Calculated properties

Formula & Space group & Theory & ħω_p [eV] & Square root of the mean-square Fermi velocity [×10⁵ m/s] & Resistivity–mean free path product (ρλ) [×10⁻¹⁶ Ω m²] & ħω_p,min [eV] & max. plasma freq. [eV] & Resistivity–mean free path product along the best axis [×10⁻¹⁶ Ω m²] \\
\hline
orthorhombic Zr$_3$Co$_2$In$_2$ & Cmmm, orthorhombic & r²SCAN & 2.65 & 3.58 & 27.8 & 1.53 & 3.17 & 21.5 \\
ZrVRh6 & P4/mmm & r²SCAN & 5.44 & 5.18 & 9.22 & 4.89 & 5.70 & 8.40 \\
tetragonal Sr$_5$BiNi$_2$O$_{10}$ & I4/mmm, tetragonal & r2SCAN+U & 1.80 & 3.54 & 58.1 & 1.66 & 1.87 & 54.6 \\
monoclinic TiV$_4$Mo & P2$_1$/m, monoclinic & r²SCAN & 3.03 & 2.69 & 16.0 & 2.35 & 3.72 & 10.1 \\